| Crystal | Symmetry | Case | Theory | Remark | Result |
|---|---|---|---|---|---|
| Ca2MgTl4Al2 | #2 | ordered, space group P-1, 33% unlike pairs | PET-OMAD-S (machine-learned potential) | - | energy relative to the C2/m order 24.73 meV/atom |
| Pt5Zn3 | #55 | in the Pt5Al3 lattice | HSE03 | - | theoretical band gap 0.00 eV |
| AuPbSeF | #129 | in the AgPbSeF lattice | r2SCAN | - | elastic Debye temperature 172.6 K |
| Nb3GaN | #63 | +1.6% biaxial strain parallel to (001) | r2SCAN | - | lattice constant a 3.353 Å; lattice constant b 10.73 Å; lattice constant c 8.233 Å; density 8.127 g/cm³; mean distance to the nearest neighbour 2.279 Å; shortest distance from Nb to its first shell of neighbours 2.124 Å |
| PbCdTeSe | #123 | - | r2SCAN | - | formation energy -0.46 eV/atom |
| Pt2Al | #62 | +1.2% biaxial strain parallel to (010) | PET-MAD-S 1.6 (machine-learned potential) | - | energy relative to the unstrained cell 2.546 meV/atom; mean in-plane stress, positive in tension 2.263 GPa |
| RuFeCo4 | #47 | - | PBEsol | - | formation energy 0.11 eV/atom |
| Ta5WCr4 | #123 | under 3 GPa | HSE06 | - | theoretical band gap 0.00 eV |
| Tl2NaLaF6 | #87 | - | HSE06 | doubtful: it includes the strain energy of another functional's geometry | formation energy -2.96 eV/atom |
| AuAlTeSe | #99 | under 8 GPa | r2SCAN | - | density of states within about 0.2 eV of the Fermi level 0.208 states/eV per atom |
| TaMn2Ga | #123 | +3.6% biaxial (001) strain at constant perpendicular cell length | PET-OMat-S (machine-learned potential) | - | energy relative to the unstrained cell 39.69 meV/atom; mean in-plane stress, positive in tension 12.02 GPa |
| GeGaSbSe | #156 | - | PET-OMat-S+D3(BJ) (machine-learned potential) | - | volume 26.5 Å³/atom |
| YSc2Se3 | P-3m1 | - | r2SCAN | - | density of states within about 0.2 eV of the Fermi level 0.562 states/eV per atom |
| Sc2Ge2O7 | #15 | in the Al2Ge2O7 lattice | LDA | - | electron effective mass 0.56 m_e |
| NiAg3Cu4 | P2/m | - | HSE06 | - | density of states within about 0.2 eV of the Fermi level 0.248 states/eV per atom |
| L12 VPd3 | - | +1% biaxial strain parallel to (001) | rSCAN | doubtful: the cells may be in different spin or electronic states, so their differences needn't come from the stated change | density of states within about 0.2 eV of the Fermi level 0.907 states/eV per atom; mean Fermi velocity 2.839 10⁵ m/s; spin polarisation near the Fermi level 62.33 %; largest spin moment on one atom 1.700 μB |
| Pt2NiZn | I4/mmm | spins alternating (110) planes | OFR2 | doubtful: it includes the strain energy of another functional's geometry | energy relative to the ferromagnetic start -2.62 meV per Ni atom |
| Sc6S2OSe6 | #44 | - | HSE06 | - | formation energy -1.86 eV/atom |
| C2H4O2SSe | #7 | under 3 GPa | RS-DDH | - | theoretical band gap 5.12 eV |
| Mo2TiPtSe8 | #10 | under 2 GPa | rev-vdW-DF2 | - | density of states within about 0.4 eV of the Fermi level 0.659 states/eV per atom |
| FePt6Ni | P4/mmm | - | r2SCAN | - | density of states within about 0.4 eV of the Fermi level 0.995 states/eV per atom; spin polarisation near the Fermi level -21.18 %; largest spin moment on one atom 3.487 μB |
| Ga4AlSb2As3 | #44 | - | PET-MAD-S 1.6 (machine-learned potential) | - | lowest optical phonon at the zone centre (negative if imaginary) 51.85 cm⁻¹ |
| BaOsGeO6 | P312 | - | r2SCAN | - | density 6.320 g/cm³; mean distance to the nearest neighbour 1.998 Å; lattice constant a 5.178 Å; lattice constant c 5.615 Å |
| Hf2TaCo9 | #166 | +2.25% biaxial strain parallel to (0001) | rMS-RPBEl | - | theoretical band gap 0.00 eV |